{"formula": "a-HfO₂ with an OH site density of 6.7 sites/nm²", "case": "reaction Hf(NMe2)4 → HfC8H24N4(H)* (in which the surface's O-H bond parts, with what it took from the surface in brackets; Hf(NMe2)4 = tetrakis(dimethylamido)hafnium) at a full inhibitor layer of 1-hexyne (bound by BuCCH + OH* → C6H9* + H2O; 5.0 per nm²), less one molecule per cell,, surface cell area 1.19 nm²", "xc": "r2SCAN+rVV10", "remark": "not checked against measurements; one patch of a glass that a learned potential made", "reaction energy from the separated reactants to the adsorbed products [eV]": -1.01}